Calculated properties

Compound; System; Functional; Remark; Result
AlAs; aluminum on the arsenic site, charge state +4; r2SCAN; "such values missed their lab check, which had only other elements; one k-point can split like atoms by about 0.3 eV"; "initial-state ΔBE(Al 2p) vs. defect-free crystal (single atom at r = 1.0 Å from defect center) 2.16 eV; initial-state contribution to the Al 2p XPS binding-energy shift from the pristine crystal, averaged over 3 atoms 2.6 Å from the defect centre 1.66 eV; average initial-state Al 2p core-level shift (CLS, binding-energy scale) from pristine bulk for 3 atoms in the shell 4.0 Å from the defect center, lower in value of the shell's 2 environments 1.34 eV; Al 2p BE shift vs. defect-free bulk in the initial-state approximation (single atom 4.0 Å from the defect centre, higher-valued of 2 environments at this distance) 1.58 eV"
AlN; vacancy-scandium pair (V_N–Sc_Al), charge state +1; r2SCAN; such values missed their lab check, which had only other elements; "initial-state contribution to the Al 2p XPS binding-energy shift from the pristine crystal, averaged over 3 atoms 2.4 Å from the defect centre 1.02 eV; initial-state contribution to the Al 2p XPS binding-energy shift from the pristine crystal, averaged over 2 atoms 3.3 Å from the defect centre 0.45 eV"